Cr2Hf3N5(1 1 0) slab (space group I4/mmm, no. 139), thickness t = 8.8 Å by HSE06 hybrid DFT => magnetic moment per atom 0.64 Bohr magnetons per atom
TaPd2Zn, (110) film, about 8 Å thick by DFT (PBEsol) => a-axis lattice constant 3.980 angstrom, lattice parameter b 7.437 angstrom, average distance from each atom to its closest neighbor 2.654 angstrom, vertical height h between the lowest and highest atoms 6.201 angstrom
Ag2CdGeTe4 (space group I-4, no. 82), neutral antisite Cd on the Ge sublattice (Cd_Ge), 32-atom cell, chemical potentials of the pure elements by SCAN+rVV10 (remark: doubtful: it includes the strain energy of another functional's geometry) => formation enthalpy 0.06 eV
Co3CuNi3 (space group P6_3/m, no. 176) by r2SCAN+rVV10 => magnetic moment per atom 1.14 Bohr magnetons per atom
TiPt2 (space group Immm), (010) surface, 7.5 Å film by r2SCAN meta-GGA => specific surface energy 2.70 J m⁻²
anti-NiAs-type BRh(10-10) slab, thickness t = 5.8 Å by r2SCAN meta-GGA => specific surface energy 2.54 J m⁻²
Co2AlGe2, (0001) film, about 9 Å thick (on the ordered crystal's own axes) by rVV10 => computed E_gap 0.00 eV
Sn6Se4S (space group C2) by HSE06 hybrid DFT (remark: doubtful: it includes the strain energy of another functional's geometry) => formation energy from the elements -0.25 eV per atom
AsBiHg (space group R3m, no. 160) by PET-OMAD-S (machine-learned potential) (remark: without LO-TO splitting) => ω_max(Γ) 157 cm^-1
β-CNb2(10-10) slab, thickness t = 6.2 Å by HSE06 hybrid DFT => electron work function 3.49 eV
Co3Pt4Ni (space group I4/mmm) by AM05 => density of states N(E) averaged over approximately EF ± 0.2 eV 1.195 states/eV per atom, spin polarization near EF -62.30 %, highest spin moment of any atom 1.881 μ_B
ordered ZnS0.125Se0.875 (space group P3m1, no. 156) by HSE06 hybrid DFT => computed maximum gap around the Fermi energy 2.500 eV, computed energy of the lowest unoccupied state relative to the highest occupied state 2.500 eV
CoIn2(1 0 0) slab (space group Fddd, no. 70), thickness t = 3.9 Å by r2SCAN meta-GGA => computed E_gap 0.00 eV
Heusler NbCo2Al (space group Fm-3m), (110) surface, 8.3 Å film by HSE12s (remark: doubtful: it includes the strain energy of another functional's geometry) => specific surface energy 2.60 J m⁻²
AlCoIrTi(1 1 0) slab (space group P4mm, no. 99), thickness t = 6.4 Å by r2SCAN meta-GGA => specific surface energy 1.90 J m⁻²
AlIn2Zr(1 0 0) slab (space group I4/mmm, no. 139), thickness t = 6.2 Å by r2SCAN+D3(BJ) => density of states N(E) averaged over approximately EF ± 0.2 eV 0.625 states/eV per atom
BaMg2 (space group P63/mmc), neutral Mg vacancy (6-fold site), 36-atom cell, Ba-rich by HSE06 hybrid DFT (remark: doubtful: it includes the strain energy of another functional's geometry) => formation enthalpy 0.94 eV
MgSrZn(1 0 0) slab (space group P4/nmm, no. 129), thickness t = 9.0 Å by HSE06 hybrid DFT (remark: doubtful: it includes the strain energy of another functional's geometry) => specific surface energy 0.63 J m⁻²
CdPb2SnTe4(1 1 0) slab (space group P4mm, no. 99), thickness t = 6.3 Å by r2SCAN meta-GGA => average distance from each atom to its closest neighbor 2.944 angstrom, distance between the top and bottom atomic planes of the slab 3.483 angstrom, min. internuclear distance 2.857 angstrom
As2PPd8 (space group P-1, no. 2) by r2SCAN meta-GGA => density of states N(E) averaged over approximately EF ± 0.4 eV 0.331 states/eV per atom
Se6SnTaTi (space group P3m1, no. 156), Pb incorporated on the Sn sublattice (Pb_Sn), 1 out of 4 by vdW-DF3-opt1 (remark: doubtful: it includes the strain energy of another functional's geometry) => substitution energy 1.23 eV
La4Zn3Ga (space group R-3m) by DFT (PBEsol) => bulk modulus B0 54 GPa
Al16FeMn15 (space group Fm-3m, no. 225) by HSE12s => density of states N(E) averaged over approximately EF ± 0.4 eV 0.284 states/eV per atom, spin polarization near EF -44.23 %, highest spin moment of any atom 3.836 μ_B
ordered Si0.5Sn0.5(0 0 1) slab (space group I2_13, no. 199), H-capped slab of thickness 10.7 Å by MGGAC => ionization potential (IP) 4.42 eV
SSiU (space group P4/nmm, no. 129), neutral Si vacancy (V_Si), 24-atom supercell by r2SCAN meta-GGA => density of states N(E) averaged over approximately EF ± 0.4 eV 0.873 states/eV per atom, spin polarization near EF 53.60 %, net magnetic moment of the simulation cell (spin only) 16.53 μ_B, highest spin moment of any atom 2.037 μ_B
AsS2Sb2 (space group C2/m, no. 12), Zn incorporated on the S sublattice (Zn_S) (3-fold site), x_Zn = 12.5% by rVV10 => density of states N(E) averaged over approximately EF ± 0.4 eV 0.141 states/eV per atom
CuGaO6Sn2 (space group R3, no. 146), Hg incorporated on the Ga sublattice (Hg_Ga), 1 out of 4 by r2SCAN meta-GGA => a-axis lattice constant 5.374 angstrom, lattice parameter c 13.94 angstrom, mean distance between the dopant and its 6 nearest neighbours 2.377 angstrom, volumetric strain based on volume per atom 2.353 %
Ag4Cu3(1 0 0) slab (space group I4mm, no. 107), thickness t = 7.1 Å by DFT (PBEsol) => electron work function 4.40 eV
Hf2Se6Zr (space group C2/m, no. 12), isolated sheet, 1-layer slab by r2SCAN+rVV10 => EA 5.04 eV
AlMg6Zn (space group C2/m, no. 12) by DFT (PBEsol) => density of states N(E) averaged over approximately EF ± 0.4 eV 0.388 states/eV per atom
MoS5Te3W3 (space group Pm, no. 6), N incorporated on the S sublattice (N_S) (site 4 of 5), 1 out of 10 by r2SCAN+D3(BJ) => a-axis lattice constant 5.671 angstrom, lattice parameter b 3.279 angstrom, lattice parameter c 13.29 angstrom, mean distance between the dopant and its 3 nearest neighbours 1.975 angstrom, volumetric strain based on volume per atom -0.298 %
AlAs5Ga5Sb (space group Cm, no. 8) by N12 => computed maximum gap around the Fermi energy 0.391 eV, computed energy of the lowest unoccupied state relative to the highest occupied state 0.391 eV